S6SeSn4Te (#8), neutral Se_S (site 1 of 4), 24 atoms per supercell, pure elements as reference
functional: DFT-LDA
remark: doubtful: it includes the strain energy of another functional's geometry
formation energy: 0.18 eV

BaIn2IrPd (#67), Zn_In (5-fold site), sublattice concentration 1/12
functional: PET-OMat-S (machine-learned potential)
substitution energy: 0.08 eV

α-As2Te3, Bi_Te (site 1 of 3), 8.33% Bi-doped
functional: rVV10
lattice constant a: 14.13 Å
lattice constant b: 4.183 Å
lattice constant c: 10.26 Å
mean distance from the doped site to its 3 nearest neighbours: 3.024 Å
change in volume per atom: -1.097 %

stannite Cu2HgS4Sn, Ni_Hg, sublattice concentration 1/4
functional: PBEsol+DMFT
largest lasting moment of a d shell in the paramagnet: 0.699 μB
largest instantaneous moment of a d shell: 1.036 μB

L12 Al3Ti, Sn_Al, sublattice concentration 1/24
functional: DFT-LDA
density of states within about 0.4 eV of the Fermi level: 0.575 states/eV per atom

1T-HfSe2, Mo_Hf, sublattice concentration 1/9
functional: SCAN
remark: doubtful: the moment doesn't fit the electron count, so bands are partly filled on this k-mesh
net spin moment of the cell: 0.803 μB
largest spin moment on one atom: 0.780 μB

AgBa2Sr (#160), neutral V_Ba (3-fold site), 28-atom supercell
functional: r2SCAN meta-GGA
mean outward shift of the defect site's first shell of neighbours: -1.117 Å
largest shift of a host atom: 1.136 Å

dhcp FeH (P63/mmc), Co substituting for Fe (site 1 of 2), 25% Co
functional: DFT (PBEsol)
density of states within about 0.4 eV of the Fermi level: 0.520 states/eV per atom
spin polarisation near the Fermi level: -26.28 %
net spin moment of the cell: 7.063 μB
largest spin moment on one atom: 2.107 μB

Ir4Nb5Pd (#123), (101) facet, film 11.2 angstroms in thickness
functional: HSE06 hybrid DFT
remark: doubtful: it includes the strain energy of another functional's geometry
surface energy: 2.82 J/m²

Ca2IrO6Rh (#12)
functional: vdW-DF-C09
remark: doubtful: it includes the strain energy of another functional's geometry
energy of mixing from CaIrO3 and CaRhO3 in the Cmcm structure: -11.23 meV/atom

SnTe2 (#164)
functional: HSE12s
remark: doubtful
density of states within about 0.4 eV of the Fermi level: 0.516 states/eV per atom

Al2Nb2Ti3 (#166), (10-11) facet, film 7.6 angstroms in thickness
functional: DFT (PBEsol)
work function: 3.65 eV